Calculated properties

* InGaZnO4 in a low-density amorphous state at 4.75 g/cm³, Ga atom (bonded to 4 O; 2.76 Å from the defect) at an O vacancy holding two H (charge +2; as one H on metal and a hydroxyl; the missing O was bonded to 1 Ga and 2 Zn; nearest metals Ga at 1.8 Å, Zn at 2.5 Å, Zn at 2.8 Å, In at 3.1 Å and Ga at 3.7 Å): HSE06 on r2SCAN geometries (remark: such values missed their lab check; a learned potential made the glass) C_Q(⁷¹Ga) 15.1 MHz